Calculations on PtMoVTi in No. 216 with MACE-MPA-0 (machine-learned potential) yield a lowest optical phonon at the zone centre (negative if imaginary) of 161.9 cm⁻¹.

Calculations on Al4CuPdSc2 in No. 38 (on the lattice of Y2PdCuAl4) with r²SCAN yield a mean distance to the nearest neighbour of 2.632 Å and a mean distance from the Sc site to its 17 nearest neighbours of 3.283 Å.

With r2SCAN-L, we obtain for IrCo2Si3 in No. 123 a volume of 11.5 Å³/atom.

Calculations on ordered AuGaPSb0.5As0.5 in No. 3 with HSE06 yield a theoretical band gap of 0.00 eV.

With PBEsol, we obtain for TiLiRbF6 in No. 149 a volume of 15.9 Å³/atom.

Calculations on CdHgZn2S4 in R3m (-1.5% uniaxial strain along [11-20]) with DD-r2SCANH yield a theoretical smallest direct gap of 1.956 eV.

With PBEsol, we obtain for Ag4BaSb2 in No. 166 a volume of 23.6 Å³/atom.

With LDA, we obtain for CuFe2Ca3O6 in No. 12 (remark: doubtful: it includes the strain energy of another functional's geometry) a formation energy of -2.27 eV/atom.

Calculations on TaNaLi2S4 in No. 111 with PBEsol yield a volume of 31.2 Å³/atom.

With PET-OMAD-S (machine-learned potential), we obtain for Tl2MgSiSe4 in No. 121 (-1% biaxial strain in the (001) plane) an energy relative to the unstrained cell of 0.839 meV/atom and a mean in-plane stress, positive in tension of -0.538 GPa.

With r²SCAN, we obtain for CoRuHfSi in No. 216 a formation energy of -0.62 eV/atom.

With HSE06, we obtain for Pd7Sn in Fm-3m a bulk modulus of 169 GPa.

With LDA (VWN), we obtain for L10 PdMn (-2.25% uniaxial strain along [110], other dimensions held) a magnetic moment of 0.00 μB/atom.

With WC, we obtain for NiAl2 in I4/mcm a density of states within about 0.2 eV of the Fermi level of 0.404 states/eV per atom.

With BEEF-vdW, we obtain for WGeSi in No. 107 a density of states within about 0.2 eV of the Fermi level of 0.172 states/eV per atom and a mean Fermi velocity of 4.771 10⁵ m/s.

Calculations on Ga2Ag2GeO6 in No. 12 (at 9 GPa) with r²SCAN yield a lowest optical phonon at the zone centre (negative if imaginary) of 41.58 cm⁻¹.

Calculations on LuRu2P2 in I4/mmm with PBEsol yield a formation energy of -1.06 eV/atom.

Calculations on ordered In0.75Al0.25P0.5Sb0.5 in No. 8 with PBEsol (remark: without LO-TO splitting) yield a highest zone-center phonon of 341 cm-1.

With rVV10, we obtain for Sn2ZrS2Se4 in No. 12 (at 0.5 GPa) a lowest optical phonon at the zone centre (negative if imaginary) of 22.15 cm⁻¹.

With AK13, we obtain for Ti3Si5C8 in No. 156 a hole mass (harmonic mean over directions) of 0.684 m_e.

With r²SCAN, we obtain for InBiZnS4 in No. 74 (remark: doubtful) a hole mass (harmonic mean over directions) of 0.761 m_e.

Calculations on ZnAuLa in No. 187 with HSE06 yield a lowest optical phonon at the zone centre (negative if imaginary) of 89.41 cm⁻¹.

Calculations on CoNi2 in I4/mmm (+1% biaxial strain in the (001) plane) with mBEEF yield a volume of 10.6 Å³/atom.

Calculations on AlGa2Tl2N5 in No. 160 with PBEsol yield a shear modulus (Hill average) of 65.52 GPa, a Young's modulus (Hill average) of 171.1 GPa, an elastic constant C11 of 241.8 GPa, an elastic constant C12 of 92.86 GPa, an elastic constant C13 of 85.72 GPa and an elastic constant C33 of 317.3 GPa.

With r²SCAN, we obtain for CrGe2 in No. 180 (remark: doubtful) an electron effective mass of 2.16 m_e.

With r2SCAN+D3(BJ), we obtain for AgMgBaGe2 in No. 119 a density of states within about 0.2 eV of the Fermi level of 0.251 states/eV per atom.

With r2SCAN+D3(BJ)-ATM, we obtain for LiTaNb2O8 in Cm (remark: doubtful: it includes the strain energy of another functional's geometry) a formation energy of -2.85 eV/atom.

Calculations on Ta3W in No. 71 with r²SCAN yield a lattice constant a of 4.621 Å, a lattice constant b of 4.611 Å, a lattice constant c of 6.523 Å, a density of 17.36 g/cm³, a mean distance to the nearest neighbour of 2.824 Å and a mean distance from Ta to its 8 nearest neighbours of 2.826 Å.

Calculations on Sc2Mg2N2SO in No. 139 with HSE06 (remark: doubtful: the cell and its end members may not have kept one structure) yield an energy of mixing from MgScNO and MgScNS in the P4/mmm structure of 53.21 meV/atom.

With HSE06, we obtain for AuCd2InS4 in I-42m a volume of 24.9 Å³/atom.

With HSE06, we obtain for ordered AlP0.5As0.5 in No. 156 a theoretical band gap of 2.41 eV.

With PBEsol, we obtain for Y2PdAg in P4/mmm (-1% biaxial strain in the (110) plane) a lowest optical phonon at the zone centre (negative if imaginary) of 81.96 cm⁻¹.